4H-silicon carbide (P63mc), Cu substitutional on Si, 4H polytype, charge -1, spin 1, on the hexagonal site of Si, about C3v symmetry, nucleus: Si with 4 C at 1.84 to 1.90 Å, 3.14 Å from the atom with the most spin, mean of 3 alike / DD-PBE0 on HSE06 geometries (remark: not fully relaxed) / Voronoi spin population of the atom: 0.003 electrons
diamond cubic silicon (Fd-3m), F-C pair (F(i)–C(i)), charge 0, spin 1/2, about Cs symmetry, nucleus: Si with 4 Si at 2.34 to 2.36 Å, 3.32 Å from the atom with the most spin, mean of 2 alike / PBEsol on HSE06 geometries (remark: sensitive to the k-mesh) / Voronoi spin population of the atom: 0.029 electrons
monoclinic hafnia (P21/c), Co interstitial, charge 0, spin 1/2, about C1 symmetry, nucleus: Hf with 7 O at 2.04 to 2.25 Å, 4.88 Å from the atom with the most spin / HSE06 hybrid DFT / Voronoi spin population of the atom: -0.008 electrons / d-orbital spin population in the atom's PAW sphere: -0.008 electrons
alpha-quartz SiO2 (P3221), Ga on Si's site, charge 0, spin 1/2, about C1 symmetry, nucleus: Si with 4 O at 1.59 to 1.69 Å, 1.69 Å from the atom with the most spin / PBEsol on HSE06 geometries (remark: HSE06, which gave the structure, may spread the hole too far) / Voronoi spin population of the atom: -0.007 electrons